Calculated properties

| formula | space group | system | method | largest on-site spin moment [μB] |
|---|---|---|---|---|
| (100)-oriented MgMnCu2S4 surface | I-42m, no. 121 | 8.0 Å slab | DFT-PBEsol | 3.776 |
| NdY3S6 | P21/m | (100) surface, 10.3 Å film | DFT-PBEsol | 3.039 |